Calculated properties

Compound; Space group; Case; measured; Functional; Remark; net magnetization [μB per atom]
KCaVO4; Cmcm; -; -; PBE+U; -; 0.00
PdNi; R-3m; -; -; DFT (PBEsol); -; 0.49
GaVTe4; P-6m2; -; -; PBE+D3(BJ); -; 0.13
CsVBr3; P63/mmc; +3% (10-10) biaxial strain; -; DFT (PBE); not the ground state; 0.60
hcp Co; P63/mmc; -; saturation moment per atom = 1.72 μB (bulk); WC; -; 1.56
Na2Co3PdO6; C2/m; -; -; PBE+U; -; 0.25
Fe4CoPtNi4; Pm; +4.5% (001) biaxial strain; -; DFT (r2SCAN); -; 1.71
Fe2Pt3Pd3; P4mm; -; -; DFT (PBEsol); -; 1.05
Lu2CoIn3; P63/mmc; FM spin arrangement; -; DFT (PBE); -; 0.00
TaMnB2; Amm2; -0.75% (010) biaxial strain; -; DFT (r2SCAN); -; 0.55
Sr2TiRuO6; I4/m; +3% strain along [001], no Poisson relaxation; -; DFT (PBEsol); -; 0.20
tetragonal La2CoO4; I4/mmm; -; -; DFT (PBE); -; 0.25